First-principles data

An F atom (bonded to Si; accepting an H bond from O) of intact adsorbed SiF2 on amorphous SiO2 surface with OH at an areal density of 4.1 nm⁻² (coverage 0.69 per nm²) was studied in r2SCAN ΔSCF on r2SCAN+rVV10 geometries (remark: not checked against measurements; one small patch, and a learned potential made the glass; the surface is metastable, as it has a lower form; at best metastable, as a reacted form is lower), where its core-level F 1s binding-energy shift (relative to F bonded to Si in gaseous SiF2) equals -1.80 eV, its initial-state part of the F 1s shift (relative to F bonded to Si in gaseous SiF2) equals -0.69 eV and its final-state (screening) part of the F 1s shift (relative to F bonded to Si in gaseous SiF2) equals -1.11 eV.

Within PBEsol ΔSCF on r2SCAN geometries, F on O's site next to interstitial F in InGaZnO4 (space group P2/m) (Ga and Zn ordered in rows, charge 0, on the O site with 2 Ga at 1.89 to 1.90 Å and 2 Zn at 1.99 to 2.34 Å, atom: F with 1 Ga at 1.90 Å, 2 Zn at 1.95 to 2.16 Å, 1 F at 2.24 Å and 2 O at 2.35 to 2.36 Å, part of the defect) (remark: such values missed their lab check, which had only other elements) is found to have a core-level F 1s binding-energy shift (relative to F on O's site at charge +1) of -1.13 eV.

Within r2SCAN ΔSCF, Ge on Ga's site next to interstitial F in wurtzite GaN (space group P63mc) (charge 0, atom: F with 1 Ge at 1.95 Å, 2 Ga at 1.99 Å and 6 N at 2.28 to 2.42 Å, part of the defect) (remark: such values missed their lab check, which had only other elements) is found to have a core-level F 1s binding-energy shift (relative to F on N's site at charge +2) of -2.75 eV, an initial-state part of the F 1s shift (relative to F on N's site at charge +2) of -3.32 eV and a final-state (screening) part of the F 1s shift (relative to F on N's site at charge +2) of 0.57 eV.

Within RPBE ΔSCF on r2SCAN+rVV10 geometries, an F atom (bonded to Ti, and to Ir of the surface; one of 2 alike) of intact adsorbed TiF4 on bare Ir(111) (coverage 0.98 per nm²) (remark: not checked against measurements) is found to have a core-level F 1s binding-energy shift (relative to F bonded to Ti in gaseous TiF4, after adding the adsorbate-free surface's work function) of -3.90 eV.

An F atom (bonded to Si, and to Si of the surface) of intact adsorbed SiMe3F on clean Si(100)-p(2×2) with buckled dimers (coverage 0.85 per nm²) was studied in HSE06 ΔSCF on r2SCAN+rVV10 geometries (remark: not checked against measurements; at best metastable, as a reacted form is lower), where its core-level F 1s binding-energy shift (relative to F bonded to Si in gaseous SiMe3F) equals 0.61 eV.

An F atom (bonded to 2 Mo of the surface; F-surface Mo 2.08 to 2.20 Å) of reacted NF3 (split into N (on Mo) and 3 × F (on Mo)) on Mo(110) surface with a 1/2 ML (2×1) oxygen overlayer in threefold sites (coverage 0.89 per nm²) was studied in RPBE ΔSCF on r2SCAN+rVV10 geometries (remark: not checked against measurements; other products may be lower), where its core-level F 1s binding-energy shift (relative to F bonded to N in gaseous NF3, after adding the adsorbate-free surface's work function) equals -6.22 eV.

Within PBEsol ΔSCF on r2SCAN+rVV10 geometries, an F atom (bonded to Ti of the surface) of adsorbed atomic F on clean (001)-oriented C54 TiSi2 surface (coverage 0.64 per nm²) (remark: not checked against measurements; the thin slab distorts; the surface is metastable, as it has a lower form) is found to have a core-level F 1s binding-energy shift (relative to F bonded to H in gaseous HF, after adding the adsorbate-free surface's work function) of -6.62 eV.

An F atom (in F5W; bonded to W; accepting 2 H bonds from N; one of 4 alike) of the adsorbed product of the step N-H* + WF6 → N-WF5* + HF on AlN(10-10) with 1 ML of NH2 on Al and 1 ML of H on N (1 ML = one per top-layer atom of that element) (coverage 1.08 per nm²) was studied in HSE06 ΔSCF on r2SCAN+rVV10 geometries (remark: not checked against measurements; the product may have lower forms), where its core-level F 1s binding-energy shift (relative to F bonded to W in gaseous WF6) equals -4.81 eV.

An F atom (bonded to Al of the surface; accepting an H bond from O; one of 2 alike) of reacted ClF3 (split into ClFO (with O from the slab, with no bond to the surface) and 2 × F (on Al)) on amorphous Al2O3 surface with OH at an areal density of 7.2 nm⁻² (coverage 0.90 per nm²) was studied in PBEsol ΔSCF on r2SCAN+rVV10 geometries (remark: not checked against measurements; one small patch, and a learned potential made the glass; the surface is metastable, as it has a lower form; other products may be lower), where its core-level F 1s binding-energy shift (relative to F bonded to Cl in gaseous ClF3, the mean over its unlike such atoms) equals -4.21 eV.

Within PBEsol ΔSCF on r2SCAN geometries, O-site F complexed with O-site F in rutile TiO2 (space group P42/mnm) (charge +2, atom: F with 3 Ti at 2.11 Å and 3 O at 2.54 to 2.74 Å, part of the defect) (remark: such values missed their lab check, which had only other elements) is found to have a core-level F 1s binding-energy shift (relative to F on O's site at charge +1) of -0.03 eV.

Within r2SCAN ΔSCF on r2SCAN+rVV10 geometries, an F atom (bonded to Ti of the surface; one of 2 alike) of reacted F2 (split into 2 × F (on Ti)) on TiN(111) slab capped by a complete O plane in place of the next N plane, with one O–H bond per three capping O atoms (coverage 1.08 per nm²) (remark: not checked against measurements; an idealized termination; other products may be lower) is found to have a core-level F 1s binding-energy shift (relative to F bonded to F in gaseous F2, after adding the adsorbate-free surface's work function) of -8.50 eV, an initial-state part of the F 1s shift (relative to F bonded to F in gaseous F2, after adding the adsorbate-free surface's work function) of -4.55 eV and a final-state (screening) part of the F 1s shift (relative to F bonded to F in gaseous F2, after adding the adsorbate-free surface's work function) of -3.95 eV.

Within RPBE ΔSCF on r2SCAN+rVV10 geometries, an F atom (bonded to Hf) of intact adsorbed HfF4 on bare Ru(0001) surface (coverage 0.99 per nm²) (remark: not checked against measurements) is found to have a core-level F 1s binding-energy shift (relative to F bonded to Hf in gaseous HfF4, after adding the adsorbate-free surface's work function) of -3.22 eV.

An F atom (bonded to 3 W of the surface; one of 2 alike) of reacted NF3 (split into N (on W) and 3 × F (on W)) on bare W(110) (coverage 0.88 per nm²) was studied in RPBE ΔSCF on r2SCAN+rVV10 geometries (remark: not checked against measurements; other products may be lower), where its core-level F 1s binding-energy shift (relative to F bonded to N in gaseous NF3, after adding the adsorbate-free surface's work function) equals -4.93 eV.

Within PBEsol ΔSCF on r2SCAN geometries, F on O's site in HfZrO4 (space group Pc) (polar orthorhombic phase, Hf and Zr in alternate (001) planes, charge -1, on the O site with 2 Zr at 2.03 to 2.16 Å and 1 Hf at 2.13 Å, atom: F with 2 Zr at 2.21 to 2.24 Å, 1 Hf at 2.26 Å and 6 O at 2.44 to 2.84 Å, part of the defect) (remark: such values missed their lab check, which had only other elements) is found to have a core-level F 1s binding-energy shift (relative to F on O's site at charge +1) of -0.45 eV.

O-site F complexed with H at an interstitial site in monoclinic Ga2O3 (charge 0, on the O site with 3 Ga at 1.84 to 1.94 Å, atom: F with 3 Ga at 1.94 to 2.14 Å and 1 O at 2.51 Å, part of the defect) was studied in r2SCAN ΔSCF (remark: such values missed their lab check, which had only other elements), where its core-level F 1s binding-energy shift (relative to F on O's site at charge +1) equals -0.84 eV, its initial-state part of the F 1s shift (relative to F on O's site at charge +1) equals -0.80 eV and its final-state (screening) part of the F 1s shift (relative to F on O's site at charge +1) equals -0.04 eV.

Within PBEsol ΔSCF on r2SCAN+rVV10 geometries, an F atom (in F5W; bonded to W; F-W 1.85 Å) of the adsorbed product of the step O-H* + WF6 → O-WF5* + HF on hydroxylated monoclinic HfO2(-111) surface (2.3 terminal OH/nm², 2.3 bridging OH/nm²) (coverage 0.76 per nm²) (remark: not checked against measurements; the product may have lower forms) is found to have a core-level F 1s binding-energy shift (relative to F bonded to W in gaseous WF6) of -3.47 eV.

Within PBEsol ΔSCF on r2SCAN geometries, O-site F complexed with O-site N in monoclinic ZrO2 (space group P21/c) (charge 0, on the O site with 3 Zr at 2.05 to 2.16 Å and the O site with 4 Zr at 2.15 to 2.27 Å, atom: F with 3 Zr at 2.13 to 2.32 Å, 1 N at 2.55 Å and 3 O at 2.55 to 2.74 Å, part of the defect) (remark: such values missed their lab check, which had only other elements) is found to have a core-level F 1s binding-energy shift (relative to F on O's site at charge +1) of -0.36 eV.

An F atom (bonded to Al of the surface) of reacted SF4 (split into FS (on Ru), F (on Al) and 2 × F (on Al and Ru)) on clean (110)-oriented RuAl surface (coverage 1.00 per nm²) was studied in r2SCAN ΔSCF on r2SCAN+rVV10 geometries (remark: not checked against measurements; other products may be lower), where its core-level F 1s binding-energy shift (relative to F bonded to S in gaseous SF4, the mean over its unlike such atoms, after adding the adsorbate-free surface's work function) equals -5.18 eV, its initial-state part of the F 1s shift (relative to F bonded to S in gaseous SF4, the mean over its unlike such atoms, after adding the adsorbate-free surface's work function) equals -1.78 eV and its final-state (screening) part of the F 1s shift (relative to F bonded to S in gaseous SF4, the mean over its unlike such atoms, after adding the adsorbate-free surface's work function) equals -3.40 eV.

Within HSE06 ΔSCF on r2SCAN+rVV10 geometries, an F atom (bonded to Si of the surface; one of 2 alike) of reacted WF6 (split into F4W (on N and Si) and 2 × F (on Si)) on bare (0001) β-Si3N4 (coverage 0.67 per nm²) (remark: not checked against measurements; the surface is metastable, as it has a lower form; other products may be lower) is found to have a core-level F 1s binding-energy shift (relative to F bonded to W in gaseous WF6) of -1.83 eV.

An F atom (bonded to 3 Cu of the surface; one of 3 alike) of reacted BrF3 (split into Br (on Cu) and 3 × F (on Cu)) on bare Cu(111) surface (coverage 1.14 per nm²) was studied in RPBE ΔSCF on r2SCAN+rVV10 geometries (remark: not checked against measurements; other products may be lower), where its core-level F 1s binding-energy shift (relative to F bonded to Br in gaseous BrF3, the mean over its unlike such atoms, after adding the adsorbate-free surface's work function) equals -4.75 eV.

S-site F in 2H-MoS2 (2H polytype, at the measured lattice, charge +1, atom: F with 3 Mo at 2.21 Å and 1 S at 2.80 Å, part of the defect) was studied in r2SCAN ΔSCF (remark: such values missed their lab check, which had only other elements), where its core-level F 1s binding-energy shift (relative to F on S's site at charge -1) equals 2.55 eV, its initial-state part of the F 1s shift (relative to F on S's site at charge -1) equals 2.45 eV and its final-state (screening) part of the F 1s shift (relative to F on S's site at charge -1) equals 0.10 eV.

Within RPBE ΔSCF on r2SCAN+rVV10 geometries, an F atom (bonded to Al of the surface) of reacted WF6 (split into F5W (on Al) and F (on Al)) on bare Al(111) surface (coverage 0.91 per nm²) (remark: not checked against measurements; other products may be lower) is found to have a core-level F 1s binding-energy shift (relative to F bonded to W in gaseous WF6, after adding the adsorbate-free surface's work function) of -5.56 eV.

An F atom (bonded to 2 Rh of the surface) of reacted NF3 (split into N (on Rh) and 3 × F (on Rh)) on bare Rh(111) surface (coverage 1.01 per nm²) was studied in RPBE ΔSCF on r2SCAN+rVV10 geometries (remark: not checked against measurements; other products may be lower), where its core-level F 1s binding-energy shift (relative to F bonded to N in gaseous NF3, after adding the adsorbate-free surface's work function) equals -7.14 eV.

An F atom (bonded to W; F-W 1.87 Å) of intact adsorbed WF6 on clean (010)-oriented NiSi surface (Pnma convention, b shorter than a and c) (coverage 0.89 per nm²) was studied in r2SCAN ΔSCF on r2SCAN+rVV10 geometries (remark: not checked against measurements; the thin slab distorts; the surface is metastable, as it has a lower form; partly dissociated, with a bond stretched by over 18%; at best metastable, as a reacted form is lower), where its core-level F 1s binding-energy shift (relative to F bonded to W in gaseous WF6, after adding the adsorbate-free surface's work function) equals -4.53 eV, its initial-state part of the F 1s shift (relative to F bonded to W in gaseous WF6, after adding the adsorbate-free surface's work function) equals -1.83 eV and its final-state (screening) part of the F 1s shift (relative to F bonded to W in gaseous WF6, after adding the adsorbate-free surface's work function) equals -2.70 eV.